Computed values

K5AuAs2 in P63/mmc | r2SCAN+rVV10 | electric field gradient V_zz at Au: -56.3 ×10²¹ V/m² | asymmetry parameter η of the Au EFG tensor: 0.00 | magnitude of the Au quadrupole coupling constant: 744 MHz | highest nuclear quadrupole resonance frequency of gold: 372 MHz
Mg4Au2Ga3 in P-1 | r2SCAN | electric field gradient V_zz at Au: -14.4 ×10²¹ V/m² | asymmetry parameter η of the Au EFG tensor: 0.97 | magnitude of the Au quadrupole coupling constant: 191 MHz | highest nuclear quadrupole resonance frequency of gold: 109 MHz
Sr2IrBiN in P4/mmm | r2SCAN+rVV10 | electric field gradient V_zz at Ir: -57.2 ×10²¹ V/m² | asymmetry parameter η of the Ir EFG tensor: 0.00
ZrPt5Au2 in Fmmm | r2SCAN | electric field gradient V_zz at Au: 6.19 ×10²¹ V/m² | asymmetry parameter η of the Au EFG tensor: 0.24